Computed values

crystal & space group & case & theory & result \\
\hline
Ca3CePd4 & P4/mmm, No. 123 & - & MACE-MPA-0 (machine-learned potential) & formation energy -0.68 eV/atom \\
BaLaPSe & R3m & - & DFT-PBEsol & bulk modulus 55 GPa \\
tin selenide & I4/m & under an applied pressure of 2 GPa & hybrid DFT (HSE06) & change in volume -11.20 % \\
MnFe$_2$PdNi$_2$ & Pmmm & under an applied pressure of 3 GPa & PET-OMat-S (machine-learned potential) & volume 11.5 Å³/atom \\